Simulation summary

Formula  Symmetry  System  Functional  Remark  Highest optical phonon frequency at Γ [cm⁻¹]
cubic ZrPtSi  F-43m  -0.5% (001) biaxial strain  PET-MAD-S 1.6+D3(BJ) (machine-learned potential)  without LO-TO splitting  285
InAlN2  R-3m  -  DFT-PBEsol  without LO-TO splitting  608